{"compound": "AlN", "system": "O_N-Va_N, minimum-energy configuration at every charge state", "method": "DFT-HSE06", "remark": "not checked against measurements", "change in formation energy at a hydrostatic volume change of -1.5% (charge +1, Fermi level at the valence band top) [meV]": -25, "change in formation energy at a hydrostatic volume change of +1.5% (charge +1, Fermi level at the valence band top) [meV]": 15, "change in formation energy at -2% biaxial strain in the (001) plane (charge +1, Fermi level at the valence band top) [meV]": -345, "change in formation energy at +2% biaxial strain in the (001) plane (charge +1, Fermi level at the valence band top) [meV]": 163, "change in formation energy at -1% strain under uniaxial stress along [100] in the most favourable orientation (charge +1, Fermi level at the valence band top) [meV]": -87, "change in formation energy at +1% strain under uniaxial stress along [100] in the most favourable orientation (charge +1, Fermi level at the valence band top) [meV]": 23}
{"compound": "rhombohedral GaInZnO4", "space_group": "R3m", "system": "Ta_Ga center, ordered host, defect charge +2, defect density 1E20/cm³, carrier scattering of phonons omitted, direction-averaged", "method": "HSE06 (partly with r2SCAN force constants) + T-matrix and Boltzmann transport", "remark": "the same calculation in r2SCAN missed its lab check on dopants that give free carriers; the defect's scattering is probably a little low; the real, disordered material conducts heat much less well", "lattice thermal conductivity at 200 K [W/(m K)]": 32.3, "lattice thermal conductivity at 400 K [W/(m K)]": 15.1, "lattice thermal conductivity at 600 K [W/(m K)]": 9.94}
{"compound": "gaseous SCl", "system": "name: sulfur monochloride", "method": "PBE0-D3(BJ)//ωB97X-D3(BJ)", "adiabatic ionization energy [eV]": 9.53}
{"compound": "SiO2 (amorphous, densified)", "system": "one HF molecule, at one cell's limiting aperture, a ring window of 10 Si and 10 O atoms, centered 1.87 Å from the closest atom of the undeformed glass, nearest contact H–O 1.58 Å", "method": "transition-state theory on r2SCAN+rVV10", "remark": "not checked against measurements; the glass is a bond-switching model; uncertain by an order of magnitude or more; a real film may be far more permeable", "log10 of the permeability in mol/(m s Pa) (that cell's, dilute gas, 200 °C)": -23.2, "log10 of the permeability in mol/(m s Pa) (that cell's, dilute gas, 400 °C)": -20.8, "log10 of the permeability in mol/(m s Pa) (that cell's, dilute gas, 900 °C)": -18.3}